DFT results

Within rev-vdW-DF2, S adsorbed on Si/Ti-terminated TiSi(210) (axes b < c < a, 1.0 S atoms/nm², most stable site) is found to have a S vib. freq. (fixed host, min. of 3 modes) of 183 cm-1, a ν_mid(S) (middle of 3 modes, fixed host) of 207 cm-1 and a highest of the three vibrational frequencies of S (host atoms fixed) of 334 cm-1.
Within rev-vdW-DF2, the transition state for diffusion of S into the Si-terminated TaSi2(10-12) surface (1.0 S atoms/nm², between its most stable site up to 2.15 Å deep and that 2.15 to 4.3 Å deep) (remark: the saddle leads to a state with a displaced host atom) is found to have a vibrational wavenumber of S in the frozen host (lower of two modes normal to the path) of 310 cm-1 and a higher frequency of the two S modes orthogonal to the reaction coordinate in a rigid host of 471 cm-1.